[DFT-r2SCAN] In₂NSb (P4̄m2, No. 115): ΔHf = 0.17 eV atom⁻¹
[WC] VMnSi₂ (P2₁, No. 4) (remark: doubtful: it includes the strain energy of another functional's geometry): ΔHf = -0.47 eV atom⁻¹
[DFT-PBE] SnSi₉ (Cm, No. 8): ΔHf = 0.05 eV atom⁻¹
[DFT-r2SCAN] WMoSe2Te2 (P3m1) (remark: doubtful: it includes the strain energy of another functional's geometry): ΔHf = -0.38 eV atom⁻¹